Q: What does HSE06 give for a (11-20) slab of PtCaP [P-6m2] (t_film = 22.1 Å)?
A: The calculated band gap E_g is 0.0 eV.

Q: What does HSE06 give for a (101) slab of PdGd2BaO5 [P4/mbm] (t_film = 8.7 Å)?
A: The calculated band gap E_g is 2.3 eV.

Task: estimate the HSE06 result for a (100) slab of PdY2Ge2 [P4/mbm] (t_film = 10.1 Å).
Answer: calculated band gap E_g 0.0 eV

Task: estimate the HSEsol result for NiIrSe4 [C2/m].
Answer: calculated band gap E_g 0.0 eV

Task: estimate the PBEsol result for a (100) film of InZnAu4Sr (about 7 Å thick, with silver in place of the outermost gold).
Answer: calculated band gap E_g 0.0 eV

Q: What does HSE06 give for the (010) surface of In2Al2AsSb3 [P1] (4.4 Å film)?
A: The calculated band gap E_g is 1.9 eV.

Q: What does HSE06 give for Mo2Ir5Pt [Amm2]?
A: The calculated band gap E_g is 0.0 eV.

Q: What does rMS-RPBEl give for a (101) slab of Rh2BaB2 [I4/mmm] (t_film = 11.0 Å)?
A: The calculated band gap E_g is 0.0 eV.

Q: What does MS-B86bl give for Mo2VB2 [P4/mbm]?
A: The calculated band gap E_g is 0.0 eV.

Q: What does HSEsol give for a (010) slab of RhCoAs2 [P21/m] (t_film = 3.5 Å) (remark: doubtful)?
A: The calculated band gap E_g is 0.3 eV.

Task: estimate the PBEsol+DMFT result for TaNi2Au [Fmmm].
Answer: calculated band gap E_g 0.0 eV

Task: estimate the PBEsol result for a (0001) slab of Ir3Ta [R-3m] (t_film = 4.5 Å).
Answer: calculated band gap E_g 0.0 eV

Task: estimate the HSE06+D3(BJ) result for Sb2S2Te [R3m].
Answer: calculated band gap E_g 1.0 eV

Task: estimate the r2SCAN+SOC result for the (110) surface of Sr4Cu2Al3 [C2/m] (11.7 Å film).
Answer: calculated band gap E_g 0.0 eV

Q: What does MS0 give for a (010) slab of WTi2ZrN2 [Amm2] (t_film = 10.4 Å)?
A: The calculated band gap E_g is 0.0 eV.

Task: estimate the HSE06 result for the (100) surface of NbNiSi [P4/nmm] (8.8 Å film).
Answer: calculated band gap E_g 0.0 eV

Q: What does SCAN+rVV10 give for InCuHfSe3 [P21/m]?
A: The calculated band gap E_g is 0.6 eV.

Task: estimate the MS0 result for the (100) surface of CaRh2GeP [I4mm] (4.0 Å film).
Answer: calculated band gap E_g 0.0 eV

Task: estimate the PBEsol result for the (100) surface of SrRuRhSi2 [I-4m2] (6.2 Å film).
Answer: calculated band gap E_g 0.0 eV

Q: What does v2-sregTM give for Al6NiRh5 [Immm]?
A: The calculated band gap E_g is 0.0 eV.

Task: estimate the GW (G₀W₀@PBEsol) result for ZnMg4S4Te [Cm].
Answer: calculated band gap E_g 2.4 eV

Task: estimate the HSE06 result for Sc5SbSe5 [C2/m].
Answer: calculated band gap E_g 0.0 eV

Q: What does HSE06 give for a (100) slab of Cu2SrAsSb [P4/nmm] (t_film = 6.6 Å)?
A: The calculated band gap E_g is 0.0 eV.

Q: What does HSE06 give for a sheet of gamma-PdCl2 (number of layers: 4)?
A: The calculated band gap E_g is 2.1 eV.